First-principles data

Formula; Symmetry; Functional; Remark; Highest Γ-point phonon frequency [cm^-1]
SrPtWO6; P312; PBEsol; without LO-TO splitting; 746
ordered In0.4Ga0.6As0.6Sb0.4; Imm2; PET-OMat-S+D3(BJ) (machine-learned potential); without LO-TO splitting; 248
V4FeGe3; I4/mcm; PBEsol; without LO-TO splitting; 392
ordered Sn0.8Ge0.2S0.2Se1.8; Cm; PET-MAD-S 1.6+D3(BJ) (machine-learned potential); without LO-TO splitting; 299